First-principles data

compound; space group; functional; result
ordered Zr0.5Ti0.5PdSi2; #6; r²SCAN; "a 4.846 angstrom; cell parameter along the b axis 3.707 angstrom; cell length c 6.976 angstrom; interaxial angle β in the conventional cell 90.27 °"
RbNa4I5; C2/m; HSE; "a 15.66 angstrom; cell parameter along the b axis 4.696 angstrom; cell length c 11.72 angstrom; crystallographic density Dx 3.590 g/cm^3; avg. NN distance rNN 3.246 angstrom; interaxial angle β in the conventional cell 119.4 °"